## Sc2YLuO6 (P3m1)
SevenNet-l3i5 (machine-learned potential) results
C11: 250.2 GPa
C12: 155.3 GPa
C13: 101.1 GPa
C33: 162.8 GPa
C44: 74.03 GPa

## MoNb7N8 (P2/m, monoclinic)
PBEsol results
unit cell dimension a: 5.354 Å
b-axis lattice constant: 3.067 Å
unit-cell edge length c: 10.27 Å
calculated density: 8.584 g/cm^3
nearest-neighbor distance averaged over all atoms: 2.157 Å
∠(a, c) of the conventional cell: 100.1 degrees

## NbSeTe, 2D sheet
LDA results
remark: doubtful
work function φ: 5.47 eV

## MnFe6Pt2Ni (P4mm)
PBEsol results
remark: doubtful
calculated band gap Eg: 0.00 eV